DFT results

Formula & Symmetry & System & measured & Functional & Calculated widest gap near the Fermi level [eV] & Calculated gap between filled and empty levels [eV] \\
\hline
alpha-AgGaO₂ & R3̄m, rhombohedral & In substituting for Ag, 1-in-13 replacement & undoped AgGaO2 (α, delafossite, R-3m): band gap = 2.38 eV & HISS & 2.154 & 2.154 \\